In the lab, GdCrS3 (monoclinic, P21/c) shows a density of 5.29 g/cm³ (X-ray density). With DFT (r2SCAN), we obtain for GdCrS3 (Pnma) a formation energy relative to the convex hull of 11 meV/atom, an atomization energy per atom of 4.97 eV/atom and a crystal density of 5.50 g/cc.

Calculations on orthorhombic Pr2SiO4Te with DFT (r2SCAN) yield an occupation n_5s per Te atom of 1.7, a normalized first moment of the occupied Te 5s projected density of states about the VBM of -10.34 eV, an occupation n_5p per Te atom of 4.6 and a normalized first moment of the occupied Te 5p projected density of states about the VBM of -1.62 eV.